First-principles data

We ran r2SCAN+rVV10 on Ca$_{3}$S$_{8}$Sr$_{3}$Ti (R-3m, #166) (at 600 K) and found that its a-axis lattice thermal conductivity of a single 100 nm grain is 1.5 W m⁻¹ K⁻¹, its lattice contribution to the thermal conductivity along b within one grain of size 100 nm is 1.5 W m⁻¹ K⁻¹ and its c-axis κ$_{ph}$ within one 100 nm crystallite is 1.6 W m⁻¹ K⁻¹.

When LaEr3S6 (P21/m) (at 600 K) is calculated with DFT (r2SCAN), the a-axis lattice thermal conductivity of a single 100 nm grain is 1.1 W m⁻¹ K⁻¹, the lattice contribution to the thermal conductivity along b within one grain of size 100 nm is 1.8 W m⁻¹ K⁻¹ and the c-axis κ$_{ph}$ within one 100 nm crystallite is 1.4 W m⁻¹ K⁻¹.

We ran DFT (r2SCAN) on Cu$_{2}$HfSSeTe (C2/m, #12) (at 300 K) and found that its a-axis lattice thermal conductivity of a single 100 nm grain is 1.1 W m⁻¹ K⁻¹, its lattice contribution to the thermal conductivity along b within one grain of size 100 nm is 2.9 W m⁻¹ K⁻¹ and its c-axis κ$_{ph}$ within one 100 nm crystallite is 0.79 W m⁻¹ K⁻¹.

When CaO$_{4}$W (P2/c, #13) (at 600 K) is calculated with DFT (r2SCAN), the a-axis lattice thermal conductivity of a single 100 nm grain is 1.8 W m⁻¹ K⁻¹, the lattice contribution to the thermal conductivity along b within one grain of size 100 nm is 1.2 W m⁻¹ K⁻¹ and the c-axis κ$_{ph}$ within one 100 nm crystallite is 2.2 W m⁻¹ K⁻¹.

We ran r2SCAN+rVV10 on AgScTe2 (P-421m) (at 300 K) and found that its a-axis lattice thermal conductivity of a single 100 nm grain is 0.98 W m⁻¹ K⁻¹, its lattice contribution to the thermal conductivity along b within one grain of size 100 nm is 0.98 W m⁻¹ K⁻¹ and its c-axis κ$_{ph}$ within one 100 nm crystallite is 0.79 W m⁻¹ K⁻¹.

When Sr8Fe2Ru2O13 (C2/m) (at 300 K) is calculated with r2SCAN+U, the a-axis lattice thermal conductivity of a single 100 nm grain is 2.6 W m⁻¹ K⁻¹, the lattice contribution to the thermal conductivity along b within one grain of size 100 nm is 2.8 W m⁻¹ K⁻¹ and the c-axis κ$_{ph}$ within one 100 nm crystallite is 2.9 W m⁻¹ K⁻¹.

When BrO$_{4}$Y$_{3}$ (Cmcm, #63) (at 300 K) is calculated with DFT (r2SCAN), the a-axis lattice thermal conductivity of a single 100 nm grain is 6.2 W m⁻¹ K⁻¹, the lattice contribution to the thermal conductivity along b within one grain of size 100 nm is 2.8 W m⁻¹ K⁻¹ and the c-axis κ$_{ph}$ within one 100 nm crystallite is 4.9 W m⁻¹ K⁻¹.

When LuO$_{3}$Ti (Pnma, #62) (at 600 K) is calculated with r2SCAN+U, the a-axis lattice thermal conductivity of a single 100 nm grain is 2.2 W m⁻¹ K⁻¹, the lattice contribution to the thermal conductivity along b within one grain of size 100 nm is 2.2 W m⁻¹ K⁻¹ and the c-axis κ$_{ph}$ within one 100 nm crystallite is 2.0 W m⁻¹ K⁻¹.

When MoSe$_{2}$Te$_{2}$W (P3m1, #156) (at 300 K) is calculated with r2SCAN+rVV10, the a-axis lattice thermal conductivity of a single 100 nm grain is 15 W m⁻¹ K⁻¹, the lattice contribution to the thermal conductivity along b within one grain of size 100 nm is 15 W m⁻¹ K⁻¹ and the c-axis κ$_{ph}$ within one 100 nm crystallite is 0.41 W m⁻¹ K⁻¹.

We ran r2SCAN+rVV10 on CaRbSb (P4/nmm, #129) (at 600 K) and found that its a-axis lattice thermal conductivity of a single 100 nm grain is 0.79 W m⁻¹ K⁻¹, its lattice contribution to the thermal conductivity along b within one grain of size 100 nm is 0.79 W m⁻¹ K⁻¹ and its c-axis κ$_{ph}$ within one 100 nm crystallite is 0.43 W m⁻¹ K⁻¹.

When triclinic NaPr(SeO₄)₂ (No. 2) (at 300 kelvin) is calculated with DFT (r2SCAN), the a-axis lattice thermal conductivity of a single 100 nm grain is 1.2 W m⁻¹ K⁻¹, the lattice contribution to the thermal conductivity along b within one grain of size 100 nm is 1.0 W m⁻¹ K⁻¹ and the c-axis κ$_{ph}$ within one 100 nm crystallite is 1.0 W m⁻¹ K⁻¹.

When gamma-B$_{3}$BiO$_{6}$ (at 600 K) is calculated with DFT (r2SCAN), the a-axis lattice thermal conductivity of a single 100 nm grain is 2.8 W m⁻¹ K⁻¹, the lattice contribution to the thermal conductivity along b within one grain of size 100 nm is 2.6 W m⁻¹ K⁻¹ and the c-axis κ$_{ph}$ within one 100 nm crystallite is 2.2 W m⁻¹ K⁻¹.

We ran DFT (r2SCAN) on NdO$_{4}$V (I4$_{1}$/amd, #141) (at 600 K) and found that its a-axis lattice thermal conductivity of a single 100 nm grain is 3.3 W m⁻¹ K⁻¹, its lattice contribution to the thermal conductivity along b within one grain of size 100 nm is 3.3 W m⁻¹ K⁻¹ and its c-axis κ$_{ph}$ within one 100 nm crystallite is 4.2 W m⁻¹ K⁻¹.

When HfS2 (P21/m) (at 300 K) is calculated with DFT (r2SCAN), the a-axis lattice thermal conductivity of a single 100 nm grain is 3.5 W m⁻¹ K⁻¹, the lattice contribution to the thermal conductivity along b within one grain of size 100 nm is 5.9 W m⁻¹ K⁻¹ and the c-axis κ$_{ph}$ within one 100 nm crystallite is 6.2 W m⁻¹ K⁻¹.

When InAlWO6 (P-31c) (at 300 K) is calculated with DFT (r2SCAN), the a-axis lattice thermal conductivity of a single 100 nm grain is 5.5 W m⁻¹ K⁻¹, the lattice contribution to the thermal conductivity along b within one grain of size 100 nm is 5.5 W m⁻¹ K⁻¹ and the c-axis κ$_{ph}$ within one 100 nm crystallite is 5.0 W m⁻¹ K⁻¹.

When BrCuSe$_{2}$ (P2$_{1}$/c, #14) (at 300 K) is calculated with r2SCAN+rVV10, the a-axis lattice thermal conductivity of a single 100 nm grain is 1.2 W m⁻¹ K⁻¹, the lattice contribution to the thermal conductivity along b within one grain of size 100 nm is 0.99 W m⁻¹ K⁻¹ and the c-axis κ$_{ph}$ within one 100 nm crystallite is 0.50 W m⁻¹ K⁻¹.

We ran r2SCAN+rVV10 on La$_{2}$Se$_{3}$ (Pnma, #62) (at 600 K) and found that its a-axis lattice thermal conductivity of a single 100 nm grain is 1.0 W m⁻¹ K⁻¹, its lattice contribution to the thermal conductivity along b within one grain of size 100 nm is 1.4 W m⁻¹ K⁻¹ and its c-axis κ$_{ph}$ within one 100 nm crystallite is 0.98 W m⁻¹ K⁻¹.

When Sn2GeSi (I-42d) (at 600 K) is calculated with DFT (r2SCAN), the a-axis lattice thermal conductivity of a single 100 nm grain is 6.0 W m⁻¹ K⁻¹, the lattice contribution to the thermal conductivity along b within one grain of size 100 nm is 6.0 W m⁻¹ K⁻¹ and the c-axis κ$_{ph}$ within one 100 nm crystallite is 5.5 W m⁻¹ K⁻¹.

We ran DFT (r2SCAN) on BaNb$_{2}$O$_{6}$ (C2/m, #12) (at 600 K) and found that its a-axis lattice thermal conductivity of a single 100 nm grain is 1.5 W m⁻¹ K⁻¹, its lattice contribution to the thermal conductivity along b within one grain of size 100 nm is 2.5 W m⁻¹ K⁻¹ and its c-axis κ$_{ph}$ within one 100 nm crystallite is 1.2 W m⁻¹ K⁻¹.

When Au$_{3}$RbS$_{2}$ (P-3m1, #164) (at 300 K) is calculated with r2SCAN+rVV10, the a-axis lattice thermal conductivity of a single 100 nm grain is 0.45 W m⁻¹ K⁻¹, the lattice contribution to the thermal conductivity along b within one grain of size 100 nm is 0.45 W m⁻¹ K⁻¹ and the c-axis κ$_{ph}$ within one 100 nm crystallite is 0.32 W m⁻¹ K⁻¹.

We ran DFT (r2SCAN) on AgBiOF2 (Cmcm) (at 300 K) and found that its a-axis lattice thermal conductivity of a single 100 nm grain is 2.1 W m⁻¹ K⁻¹, its lattice contribution to the thermal conductivity along b within one grain of size 100 nm is 0.96 W m⁻¹ K⁻¹ and its c-axis κ$_{ph}$ within one 100 nm crystallite is 1.9 W m⁻¹ K⁻¹.

When Ca$_{2}$MoO$_{4}$ (Pbca, #61) (at 300 K) is calculated with r2SCAN+U, the a-axis lattice thermal conductivity of a single 100 nm grain is 4.5 W m⁻¹ K⁻¹, the lattice contribution to the thermal conductivity along b within one grain of size 100 nm is 4.4 W m⁻¹ K⁻¹ and the c-axis κ$_{ph}$ within one 100 nm crystallite is 3.8 W m⁻¹ K⁻¹.

When InGeS3 (P-31m) (at 600 K) is calculated with r2SCAN+rVV10, the a-axis lattice thermal conductivity of a single 100 nm grain is 2.5 W m⁻¹ K⁻¹, the lattice contribution to the thermal conductivity along b within one grain of size 100 nm is 2.5 W m⁻¹ K⁻¹ and the c-axis κ$_{ph}$ within one 100 nm crystallite is 0.59 W m⁻¹ K⁻¹.

We ran DFT (r2SCAN) on O$_{7}$P$_{2}$SnZn (P-1, #2) (at 300 K) and found that its a-axis lattice thermal conductivity of a single 100 nm grain is 1.1 W m⁻¹ K⁻¹, its lattice contribution to the thermal conductivity along b within one grain of size 100 nm is 1.6 W m⁻¹ K⁻¹ and its c-axis κ$_{ph}$ within one 100 nm crystallite is 1.0 W m⁻¹ K⁻¹.

When InSbO4 (P21/c) (at 600 K) is calculated with DFT (r2SCAN), the a-axis lattice thermal conductivity of a single 100 nm grain is 6.3 W m⁻¹ K⁻¹, the lattice contribution to the thermal conductivity along b within one grain of size 100 nm is 6.1 W m⁻¹ K⁻¹ and the c-axis κ$_{ph}$ within one 100 nm crystallite is 7.0 W m⁻¹ K⁻¹.

When SZn (P3m1, #156) (at 300 K) is calculated with DFT (r2SCAN), the a-axis lattice thermal conductivity of a single 100 nm grain is 10 W m⁻¹ K⁻¹, the lattice contribution to the thermal conductivity along b within one grain of size 100 nm is 10 W m⁻¹ K⁻¹ and the c-axis κ$_{ph}$ within one 100 nm crystallite is 7.2 W m⁻¹ K⁻¹.

We ran DFT (r2SCAN) on kappa-phase Mo$_{4}$O$_{3}$Zr$_{9}$ (at 300 K) (remark: metallic, and in good metals electrons carry most of the heat; the lattice part leaves out scattering by electrons, so may be too high) and found that its a-axis lattice thermal conductivity of a single 100 nm grain is 4.9 W m⁻¹ K⁻¹, its lattice contribution to the thermal conductivity along b within one grain of size 100 nm is 4.9 W m⁻¹ K⁻¹ and its c-axis κ$_{ph}$ within one 100 nm crystallite is 6.8 W m⁻¹ K⁻¹.

We ran r2SCAN+U on CoNaO$_{6}$SmW (P2$_{1}$, #4) (at 600 K) and found that its a-axis lattice thermal conductivity of a single 100 nm grain is 1.9 W m⁻¹ K⁻¹, its lattice contribution to the thermal conductivity along b within one grain of size 100 nm is 2.0 W m⁻¹ K⁻¹ and its c-axis κ$_{ph}$ within one 100 nm crystallite is 1.6 W m⁻¹ K⁻¹.

When Cs$_{3}$GaSe$_{3}$ (P2$_{1}$/c, #14) (at 300 K) is calculated with r2SCAN+rVV10, the a-axis lattice thermal conductivity of a single 100 nm grain is 0.27 W m⁻¹ K⁻¹, the lattice contribution to the thermal conductivity along b within one grain of size 100 nm is 0.23 W m⁻¹ K⁻¹ and the c-axis κ$_{ph}$ within one 100 nm crystallite is 0.26 W m⁻¹ K⁻¹.

When GeTe2 (I-42d) (at 300 K) is calculated with r2SCAN+rVV10, the a-axis lattice thermal conductivity of a single 100 nm grain is 0.86 W m⁻¹ K⁻¹, the lattice contribution to the thermal conductivity along b within one grain of size 100 nm is 0.86 W m⁻¹ K⁻¹ and the c-axis κ$_{ph}$ within one 100 nm crystallite is 1.4 W m⁻¹ K⁻¹.

When LiSmP4O12 (C2/c) (at 600 K) is calculated with DFT (r2SCAN), the a-axis lattice thermal conductivity of a single 100 nm grain is 1.6 W m⁻¹ K⁻¹, the lattice contribution to the thermal conductivity along b within one grain of size 100 nm is 1.7 W m⁻¹ K⁻¹ and the c-axis κ$_{ph}$ within one 100 nm crystallite is 1.4 W m⁻¹ K⁻¹.

When CrHf$_{3}$Se$_{8}$ (R-3m, #166) (at 600 K) is calculated with r2SCAN+rVV10 (remark: metallic, and in good metals electrons carry most of the heat; the lattice part leaves out scattering by electrons, so may be too high), the a-axis lattice thermal conductivity of a single 100 nm grain is 2.4 W m⁻¹ K⁻¹, the lattice contribution to the thermal conductivity along b within one grain of size 100 nm is 2.4 W m⁻¹ K⁻¹ and the c-axis κ$_{ph}$ within one 100 nm crystallite is 0.51 W m⁻¹ K⁻¹.